We ran DFT-PBEsol on rhombohedral lanthanum bismuth scandium oxide LaBiSc2O6 (R3, No. 146) and found that its lowest optical phonon at the zone centre (negative if imaginary) is 95.34 cm⁻¹. When Nb2TiMo (C2/m) is calculated with r2SCAN+SOC, the density of states within about 0.2 eV of the Fermi level is 1.218 states/eV per atom and the mean Fermi velocity is 4.500 10⁵ m/s.